| compound | symmetry | case | method | remark | result |
|---|---|---|---|---|---|
| pristine ZrN(100) surface | - | etch step ClF3(g) → Cl (on 1 Zr) + 3 F (each on 1 Zr) (ClF3 breaking its Cl-F bond), 1.36 nm² cell | r2SCAN+rVV10 | not checked against measurements | reaction energy ΔE_r from the isolated reactants to the product -16.43 eV |
| adsorbate-free Mo (110) facet | - | C atom (bonded to 3 H and C; one of 3 alike) of intact adsorbed tBuNH2, coverage 0.89 per nm² | RPBE ΔSCF on r2SCAN+rVV10 geometries | not checked against measurements | core-level C 1s binding-energy shift (relative to C bonded to 3 H and C in gaseous tBuNH2, after adding the adsorbate-free surface's work function) -0.94 eV |
| InAl3P4 | P-43m | interstitial Co, an ordered alloy | HSE06 hybrid DFT | a lower state may be missing; less sure for a partly filled d or f shell; the host's gap may be too narrow; this method missed its lab check | charge-state transition level (2+/+) referenced to the VBM 0.53 eV; charge-state transition level (2+/+) under the CBM 1.87 eV; charge-state transition level (+/0) referenced to the VBM 1.94 eV; charge-state transition level (+/0) under the CBM 0.46 eV |
| amorphous In-Ga-Zn oxide (In:Ga:Zn = 5:1:3) | - | O atom (bonded to 2 In and 2 Zn; 2.99 Å from the defect) at an O vacancy (charge +2; the missing O was bonded to 3 In and 1 Zn; nearest metals Zn at 2.2 Å, In at 2.4 Å, In at 2.5 Å, In at 2.6 Å and In at 3.0 Å) | LAK on r2SCAN geometries | such values missed their lab check; a learned potential made the glass | NQCC C_Q for ¹⁷O -1.44 MHz |
| amorphous In-Ga-Zn oxide (In:Ga:Zn = 2:1:3) | - | O atom (neighbours Ga at 1.91 Å (which has 4 O), Zn at 2.02 Å (4 O), Zn at 2.07 Å (4 O), In at 2.21 Å (6 O)), defect-free, quenched sample 3, 1 eV broadening, energy scale calibrated to ZnO's measured peak | LAK with a full core hole on r2SCAN geometries | not checked against measurements; a learned potential made the glass | peak absorption cross section at the oxygen K edge (1st peak out of 2) 1.24 Mb; cross section at the 2nd of 2 maxima in the O K-edge NEXAFS 0.96 Mb |
| aqueous conversion of [Zn(C4H13N3)(H2O)3]²⁺ (octahedral, singlet, ligand bound by 3 amine N) to [Zn(C4H13N3)(H2O)]²⁺ (tetrahedral, singlet, ligand bound by 3 amine N) | - | balanced by liquid water; ligand, in any protonation state: diethylenetriamine | LC-ωPBE-D3(BJ)/SMD//B3LYP-D4 with no outer waters | not checked against measurements | standard free energy change ΔG° at 25 °C -7.4 kJ mol⁻¹ |
| amorphous 3:2:1 indium-gallium-zinc oxide | - | O atom (neighbours In at 2.15 Å (which has 6 O), In at 2.19 Å (6 O), In at 2.24 Å (6 O), In at 2.56 Å (6 O)), defect-free, quenched sample 3, 1 eV broadening, energy scale calibrated to ZnO's measured peak | r2SCAN with half a core hole | not checked against measurements; a learned potential made the glass | peak absorption cross section at the oxygen K edge (1st peak out of 3) 0.99 Mb; cross section at the 2nd of 3 maxima in the O K-edge NEXAFS 1.11 Mb; oxygen K-edge X-ray absorption cross section at peak 3 of 3 0.48 Mb |
| Mg at the Σ3 (111)[1-10] symmetric tilt grain boundary (coherent twin) in fcc Ir | - | substituting for Ir, 1.3 solute atoms per nm² | PBEsol+SOC + Landauer transport | the same calculation in r2SCAN missed its lab check on pure metals' clean boundaries; may not be converged | segregation-induced change in GB specific resistance 0.11 fΩ m²; RA 0.248 fΩ m²; mean electron reflection probability 31.0 %; Landauer conductance per unit area 1.252 ×10¹⁵ S/m² |